PBEsol on HSE06 geometries predicts that a pair made of P replacing N and Mg replacing Ga in GaN (charge 0, spin 1/2, about C3v symmetry, nucleus: Ga with 4 N at 1.91 to 1.96 Å, 3.74 Å from the atom with the most spin, mean of 6 alike) (remark: the isotropic part lacks core polarization) has a ⁶⁹Ga isotropic hyperfine coupling of -8.95 MHz and an axial hyperfine coupling constant b of ⁶⁹Ga (with A∥ = a + 2b) of 0.31 MHz.